Computed values

| Formula | Space group | Theory | Atomic volume [Å^3/atom] |
|---|---|---|---|
| ZrNb₂B₄ | Immm | DFT-r2SCAN | 10.9 |
| Ba₂Sr₃Ca | C2/c | DFT-r2SCAN | 58.4 |
| YMg₁₄Mn | Amm2 | DFT-r2SCAN | 22.9 |
| C₁₂H₁₇NO₄S | P2₁ | r2SCAN+rVV10 | 8.9 |